Calculated properties

a-InGaZnO4 obtained at a quenching rate of 3 K ps⁻¹, metal atom (of those within 4 Å) whose 1s level changes most at an O vacancy (charge +2) by r2SCAN (remark: such values missed their lab check, which had only other elements; a learned potential made the glass; some sites include a lasting rearrangement of the glass) => mean abs(C_Q) of ¹¹⁵In over 11 sites where the atom is In 261 MHz, unsigned quadrupolar coupling C_Q of the ¹¹⁵In nucleus, lowest value among 11 sites where the species is In 94 MHz, max. absolute ¹¹⁵In QCC (C_Q, 11 In sites) 473 MHz, spread (1 s.d.) in the absolute value of the nuclear quadrupole coupling constant C_Q of ¹¹⁵In among 11 sites where the atom is indium 111 MHz, mean abs(C_Q) of ¹¹⁵In bonded to 4 O (3 sites) 253 MHz, mean abs(C_Q) of ¹¹⁵In bonded to 5 O (6 sites) 260 MHz